First-principles data

## NaMgSbTe3 [No. 11], 121Sb Mössbauer spectrum
r²SCAN+rVV10 results
Sb Mössbauer shift δ (w.r.t. InSb): -6.57 mm/s
signed quadrupole coupling constant (QCC) of Sb: 3.70 mm/s
V_zz(Sb): -8.44 ×10²¹ V/m²
(V_xx − V_yy)/V_zz at the Sb site: 0.08

## BaPtSbO6 [No. 149], 121Sb Mössbauer spectrum
DFT-r2SCAN results
Sb Mössbauer shift δ (w.r.t. InSb): 6.76 mm/s
signed quadrupole coupling constant (QCC) of Sb: -4.00 mm/s
V_zz(Sb): 9.13 ×10²¹ V/m²
(V_xx − V_yy)/V_zz at the Sb site: 0.25